According to PET-OMat-S (machine-learned potential), Al2NP [Pmn21] has a min. optical phonon freq. at Γ (imag. as negative) of 101.0 cm^-1.
At the DFT (PBEsol) level, MnCoPtNi [Pmmm] (-1.5% biaxial strain in the (001) plane) shows a volume per atom of 12 Å^3/atom.